| Crystal | Space group | System | Theory | Result |
|---|---|---|---|---|
| BrNTi2 | Pmm2, No. 25 | - | PBE | lattice constant a 3.034 Å; lattice constant b 3.142 Å; lattice constant c 5.997 Å; density 5.507 g/cm³; mean distance to the nearest neighbour 2.297 Å; shortest distance from Br to its first shell of neighbours 2.680 Å |
| AuFe6Pt | P4/mmm, No. 123 | [110] axis strained uniaxially by +0.75% | PBEsol | lattice constant a 3.714 Å; lattice constant c 7.329 Å; density 11.94 g/cm³; mean distance to the nearest neighbour 2.597 Å; shortest distance from Au to its first shell of neighbours 2.618 Å; longest distance from Au to its first shell of neighbours 2.634 Å |
| Ir5Sn7 | I4mm, No. 107 | [001] axis strained uniaxially by +3% | PBE | lattice constant a 8.604 Å; lattice constant c 6.753 Å; density 11.90 g/cm³; mean distance to the nearest neighbour 2.679 Å; shortest distance from Sn to its first shell of neighbours 2.625 Å; longest distance from Sn to its first shell of neighbours 3.376 Å |
| ordered Hf0.5Zr0.25Ti0.25O2 | Pmm2, No. 25 | - | LDA | lattice constant a 3.495 Å; lattice constant b 3.496 Å; lattice constant c 10.14 Å; density 8.366 g/cm³; mean distance to the nearest neighbour 2.015 Å |
| In2AlAsSb2 | F222 | +3% biaxial strain in the (001) plane | PBEsol | lattice constant a 3.171 Å; lattice constant b 8.083 Å; lattice constant c 23.35 Å; density 6.382 g/cm³; mean distance to the nearest neighbour 2.832 Å; shortest distance from Al to its first shell of neighbours 2.829 Å |
| L11 CuNi | - | ε_biax = -1% in the (0001) plane | PBEsol | lattice constant a 2.449 Å; lattice constant c 12.28 Å; density 9.551 g/cm³; mean distance to the nearest neighbour 2.449 Å; shortest distance from Cu to its first shell of neighbours 2.449 Å; longest distance from Cu to its first shell of neighbours 2.487 Å |
| ordered GeS0.25Se0.75 | Pm, No. 6 | 6 GPa | rev-vdW-DF2 | lattice constant a 4.071 Å; lattice constant b 3.782 Å; lattice constant c 10.42 Å; density 5.791 g/cm³; mean distance to the nearest neighbour 2.513 Å; shortest distance from Ge to its first shell of neighbours 2.406 Å |
| Al3Ga4Sb7 | R3m, No. 160 | - | r²SCAN | lattice constant a 4.353 Å; lattice constant c 74.50 Å; density 4.939 g/cm³; mean distance to the nearest neighbour 2.660 Å |